Computed values

We ran GGA-PBEsol on Ba2SO (P4/mmm) (remark: doubtful: the cell and its end members may not have kept one structure) and found that its alloy formation enthalpy from the Fm-3m parent compounds BaS and BaO is 215.8 meV/atom.